Calculated properties

| Formula | Symmetry | Method | Principal component of the electric field gradient at the cesium site [×10²¹ V/m²] | Asymmetry parameter of the electric field gradient at Cs | Size of the Cs NMR quadrupolar coupling C_Q [MHz] | Highest pure quadrupole resonance frequency of cesium [MHz] | Principal component of the electric field gradient at the rhenium site [×10²¹ V/m²] | Asymmetry parameter of the electric field gradient at Re |
|---|---|---|---|---|---|---|---|---|
| ReCs2OCl5 | I4mm | r2SCAN+rVV10 | 5.74 | 0.24 | 0.476 | 0.101 | 27.5 | 0.00 |